r²SCAN run on Sr2ScS3 [P-3m1] finished: unscreened intraband plasma energy = 2.83 eV, lowest unscreened intraband plasma energy over electric-field directions = 1.27 eV, lowest-energy plasmon = 1.65 eV, interband absorption onset energy = 0.83 eV, photon-energy span of the clear window above the plasmon = 0.00 eV, solar absorptivity of the opaque material = 69 %
r²SCAN run on ScPd4Ga [C2/m] finished: unscreened intraband plasma energy = 4.83 eV, lowest unscreened intraband plasma energy over electric-field directions = 4.62 eV, Q_LSP (−ε′/ε″) at 633 nm = 0.05, solar absorptivity of the opaque material = 42 %, daylight transmittance of a 10 nm film = 26 %, width of the hyperbolic frequency range = 0.00 eV
r²SCAN+rVV10 run on Bi6SnCa2 [C2/m, monoclinic] finished: unscreened intraband plasma energy = 3.90 eV, lowest unscreened intraband plasma energy over electric-field directions = 3.12 eV, lowest-energy plasmon = 13.11 eV, Q_LSP (−ε′/ε″) at 633 nm = 0.44, solar absorptivity of the opaque material = 33 %, daylight transmittance of a 10 nm film = 18 %
r²SCAN run on Zr6WRh5 [Immm] finished: unscreened intraband plasma energy = 4.14 eV, lowest unscreened intraband plasma energy over electric-field directions = 3.72 eV, lowest-energy plasmon = 11.70 eV, Q_LSP (−ε′/ε″) at 633 nm = 0.09, solar absorptivity of the opaque material = 40 %, daylight transmittance of a 10 nm film = 24 %
r²SCAN run on ZnCu3 [Pmmn, orthorhombic] finished: unscreened intraband plasma energy = 8.82 eV, lowest unscreened intraband plasma energy over electric-field directions = 8.24 eV, lowest-energy plasmon = 12.53 eV, Q_LSP (−ε′/ε″) at 633 nm = 2.6, solar absorptivity of the opaque material = 19 %, daylight transmittance of a 10 nm film = 38 %
r²SCAN run on Zn7Cr [Fm-3m, cubic] finished: unscreened intraband plasma energy = 4.59 eV, lowest-energy plasmon = 13.17 eV, Q_LSP (−ε′/ε″) at 633 nm = 0.64, solar absorptivity of the opaque material = 27 %, daylight transmittance of a 10 nm film = 14 %, average interband contribution to Im(ε) in the 800–2500 nm range = 77
r²SCAN run on Al4NiBa [Pmma, orthorhombic] finished: unscreened intraband plasma energy = 3.18 eV, lowest unscreened intraband plasma energy over electric-field directions = 3.00 eV, lowest-energy plasmon = 12.25 eV, solar absorptivity of the opaque material = 44 %, daylight transmittance of a 10 nm film = 20 %, width of the hyperbolic frequency range = 0.00 eV
r²SCAN run on Sn12Pt4Y [Im-3, cubic] finished: unscreened intraband plasma energy = 3.37 eV, lowest-energy plasmon = 14.47 eV, Q_LSP (−ε′/ε″) at 633 nm = 0.05, solar absorptivity of the opaque material = 35 %, daylight transmittance of a 10 nm film = 17 %, average interband contribution to Im(ε) in the 800–2500 nm range = 52